{"compound": "Cu2ZnHfS4", "space_group": "P-42m, no. 111", "method": "LDA", "bulk modulus K [GPa]": 99}
{"compound": "Hf5Fe4Al", "space_group": "P4/mmm, no. 123", "method": "PET-OMat-S (machine-learned potential)", "elastic tensor component C44 [GPa]": 60.29, "Poisson's ratio ν_H in the Hill approximation": 0.322, "longitudinal wave speed c_L in a polycrystal [km s⁻¹]": 4.324, "polycrystalline transverse sound velocity [km s⁻¹]": 2.218, "Debye characteristic temperature from elastic data [K]": 292.7}
{"compound": "Ti4CrGe3", "space_group": "I4/mcm, no. 140", "system": "(101) face, 4.4 Å slab", "method": "HSE06", "remark": "doubtful: it includes the strain energy of another functional's geometry", "surface energy σ [J/m2]": 1.96}
{"compound": "Ba3LaS4", "space_group": "P2/c, no. 13", "system": "(010) face, 8.7 Å slab", "method": "vdW-DF2", "vacuum work function [eV]": 1.35}
{"compound": "Sn4Hg2S3Te3", "space_group": "Pm", "method": "PBE0-1/3", "calculated energy gap [eV]": 1.75}
{"compound": "CuAu-type CuInS2", "system": "indium-site palladium (PdIn), 1 in every 8 substituted", "method": "r2SCAN+rVV10", "remark": "doubtful: the moment doesn't fit the electron count, so bands are partly filled on this k-mesh", "net magnetic moment of the simulation cell (spin only) [μB]": 1.889, "maximum site-projected spin moment [μB]": 0.628}
{"compound": "Cr6GaGe", "space_group": "Pm-3", "system": "Zn substituting for Ga, 1 in 4", "method": "PET-MAD-S 1.6 (machine-learned potential)", "substitution energy [eV]": 0.68}
{"compound": "SnSi3CGe3", "space_group": "Pmm2, no. 25", "system": "neutral germanium antisite on the tin site (GeSn), vs. pure elements, 32 atoms/cell", "method": "PBEsol", "defect formation enthalpy ΔH_f [eV]": -0.34}